HSEsol predicts that a calcium substitutional on lanthanum adjacent to a calcium substitutional on lanthanum in rhombohedral lanthanum aluminate (R-3c) (most stable configuration of each charge state) (remark: one charge would lose its carrier to a band; not checked against measurements) has an ε(1+/0) − Ev of -0.34 eV.

dielectric-dependent range-separated hybrid r2SCAN gives Mg on B's site beside a vacancy of N in free-standing monolayer h-BN (remark: such values missed their lab check) an ε(1+/0) − Ev of 1.01 eV, a vacuum-aligned ε(+1/0) of -6.83 eV, an ε(0/1−) − Ev of 5.72 eV and a vacuum-aligned ε(0/-1) of -2.13 eV.